First-principles data

- Sc3As in Pnma: r2SCAN states at the Fermi level 0.53 per eV per atom
- MnBO3 in P21/m: r²SCAN+U energy above hull 59 meV/atom, density 3.98 g/cm³
- GaZn3Ba2Ge4 in P-4m2: r2SCAN field gradient Vzz (Ba) 3.18 ×10²¹ V/m², field gradient's asymmetry (Ba) 0.55, quadrupole coupling size (Ba) 18.1 MHz, highest NQR line (Ba) 9.52 MHz, field gradient Vzz (Ga) -3.94 ×10²¹ V/m², field gradient's asymmetry (Ga) 0.00
- ReAcK2O6 in Fm-3m: r2SCAN nearest neighbours (Re–O) 1.88 Å, nearest neighbours (Ac–O) 2.46 Å, nearest neighbours (K–O) 3.08 Å
- In2AgPt2 in P4/mbm: r2SCAN states at the Fermi level 0.30 per eV per atom
- Rh5FeSc2B2 in P4/mbm: r2SCAN states at the Fermi level 0.27 per eV per atom
- Pt4Ca2Ge3 in Cmce: r2SCAN states at the Fermi level per eV per atom of its element (Ca 3d) 0.29, states at the Fermi level per eV per atom of its element (Pt 5d) 0.30, states at the Fermi level per eV per atom of its element (Ge 4s) 0.083, states at the Fermi level per eV per atom of its element (Ge 4p) 0.41
- Au3Ca4 in R-3m: r2SCAN states at Fermi level with spin-orbit coupling 0.73 per eV per atom
- PaPb2Tl3S6 in C2/m: r²SCAN+rVV10 mean Bader charge (Tl) 0.61 e, mean Bader charge (Pb) 1.08 e, mean Bader charge (Pa) 2.30 e, mean Bader charge (S) -1.05 e
- Cu4Ca2GeSb3 in P-4m2: r2SCAN calculated band gap with spin-orbit coupling 0.00 eV
- Mg8NiPt2 in Immm: r2SCAN states at the Fermi level per eV per atom of its element (Ni 3d) 0.48, states at the Fermi level per eV per atom of its element (Pt 5d) 0.12
- K2Cu3RuF12 in C2: r2SCAN hole mass (along c) 15 m_e
- Ti2Co2Pd in P4/mbm: r2SCAN wavelength (dip in reflectance) 520 nm, reflectance (dip in reflectance) 54 %
- SnCu2Tl2S4 in Ibam: r2SCAN distance to the next valence band 0.13 eV
- Pa2NaKO6 in R3: r²SCAN shifted to the HSE06 gap + SOC onset of direct absorption at 1 per μm 5.05 eV, calculated onset above band gap 0.65 eV, onset of direct absorption at 10 per μm 5.63 eV, direct absorption at 589 nm 0.00 per μm, efficiency of an ideal solar cell 0.5 μm thick by direct absorption 0.0 %
- AlPt9Nb2 in P4/mmm: r2SCAN mean Bader charge (Nb) 1.71 e, mean Bader charge (Pt) -0.61 e, mean Bader charge (Al) 2.05 e
- Na2KBO3 in Pmmn: r²SCAN shifted to the HSE06 gap refractive index at long wavelengths 1.54, electronic permittivity 2.38, refractive index at 589 nm 1.56, birefringence at long wavelengths 0.048, birefringence at 589 nm 0.052, Abbe number 55
- Ga2Pt2YLa in P-3m1: r2SCAN interband ε2 (0.5 eV) 80, interband ε2 (0.75 eV) 44, interband ε2 (1 eV) 27, interband ε2 (1.25 eV) 22, interband ε2 (1.5 eV) 18, interband ε2 (2 eV) 9.6
- Al2InAu7 in I4/mmm: r2SCAN shear modulus 23.5 GPa, Young's modulus 66.1 GPa, Poisson ratio 0.41, density 14 g/cm³, hydrostatic bulk modulus 121 GPa, universal anisotropy index 2.8
- MnWHf in Imma: r2SCAN sizes of spin moments (with spin-orbit coupling, Mn) 2.25 μB
- BiOAt in P4/nmm: r²SCAN + SOC valence spin splitting 0.00 meV, valence spin splitting coefficient α 0.00 eV Å, conduction spin splitting 0.00 meV, conduction spin splitting coefficient α 0.00 eV Å
- C8H16Au2N8Pt in P-1: r²SCAN+rVV10 gap slope with pressure -258 meV/GPa, calculated gap slope with log volume 4.28 eV, calculated least direct gap slope with log volume 4.31 eV, hydrostatic bulk modulus 16.6 GPa
- Cs2PO3F in Pnma: r2SCAN calculated band gap 5.28 eV
- Ni6FeAs in P4/mmm: r2SCAN colour CIELAB (L*) 85, colour CIELAB (a*) 1, colour CIELAB (b*) 3, colour CIELAB (C*) 3
- RhBaAs in P213: r²SCAN+rVV10 colour CIELAB (L*) 75, colour CIELAB (a*) 2, colour CIELAB (b*) 1, colour CIELAB (C*) 2
- AgRhCs2H6 in P-3m1: HSE06 calculated band gap 3.72 eV
- RhCaSrBa2 in P4/mmm: r2SCAN magnetic moment 0.14 μB/atom
- Rh6CeSi4 in P-6m2: r2SCAN mean Bader basin volume (Ce) 18.1 Å³, mean Bader basin volume (Rh) 16.4 Å³, mean Bader basin volume (Si) 10.8 Å³
- Ga2Zn3Ba3 in Cmcm: r2SCAN reflectance (450 nm) 45 %, reflectance (550 nm) 47 %, reflectance (633 nm) 43 %, reflectance (650 nm) 44 %
- Rb2UI2Cl4 in I4/mmm: r²SCAN+U shifted to the HSE06 gap refractive index at 589 nm (across c) 1.76, refractive index at 589 nm (along c) 1.81
- Nb2FeRh9 in P4/mmm: r2SCAN magnetisation 0.28 T, spin polarisation at Fermi level 11 %
- CaCoH3 in Pm-3m: r2SCAN electron density of states mass 4.7 m_e, effective density of conduction states at 300 K 2.6e+20 per cm³, distance to the next conduction band of its spin 1.01 eV, hole mass 13 m_e, hole density of states mass 39 m_e, effective density of valence states at 300 K 6e+21 per cm³